DFT results

r2SCAN predicts that PdZnIn (Cmcm) has a σ_abs/V for a small spherical nanoparticle in water at λ = 400–700 nm of 17 μm²/μm³ and a σ_abs/V for a small spherical nanoparticle in water at λ = 700–1350 nm of 5.0 μm²/μm³.

r2SCAN predicts that MgRh₄Si₆ (I-42m) has a σ_abs/V for a small spherical nanoparticle in water at λ = 400–700 nm of 9.8 μm²/μm³ and a σ_abs/V for a small spherical nanoparticle in water at λ = 700–1350 nm of 6.6 μm²/μm³.